{"formula": "pristine molybdenum (110) substrate", "case": "P atom (bonded to 4 Mo of the surface) of reacted PCl3 (split into P (on Mo) and 3 × Cl (on Mo)), coverage 0.89 per nm²", "xc": "PBEsol ΔSCF on r2SCAN+rVV10 geometries", "remark": "its lab check passed, but had no case like this; other products may be lower", "binding energy Eb of the phosphorus 2p3/2 level with respect to the Fermi energy after calibration to one experimental line [eV]": 128.22}